{"formula": "Au", "sg": "Fm-3m", "case": "W on Au's site", "xc": "RPBE on r2SCAN geometries", "W site moment, m(W) [Bohr magnetons]": 0.99}